First-principles data

With binary-encounter-Bethe (BEB) theory on Hartree-Fock orbitals with an ωB97M-V threshold, we obtain for gaseous InH3(NCMe) (name: (acetonitrile)trihydridoindium) (remark: not checked against measurements) a k_ion (Maxwellian electrons, kBT = 2 eV) of 4.8e-16 m³/s, a k_ion (Maxwellian electrons, kBT = 3 eV) of 3.3e-15 m³/s, a k_ion (Maxwellian electrons, kBT = 5 eV) of 1.8e-14 m³/s and a k_ion (Maxwellian electrons, kBT = 10 eV) of 8.5e-14 m³/s. Calculations on an O atom (bonded to 1 In and 2 Ga; 3.51 Å from the defect) at an O vacancy (charge 0; the missing O was bonded to 1 In and 2 Ga; nearest metals Ga at 1.6 Å, Ga at 1.6 Å, In at 2.1 Å, Zn at 3.2 Å and In at 3.2 Å) in amorphous indium gallium zinc oxide with an atomic ratio of In:Ga:Zn = 2:1:1 with LAK on r2SCAN geometries (remark: such values missed their lab check; a learned potential made the glass) yield a NQCC C_Q for ¹⁷O of 4.43 MHz.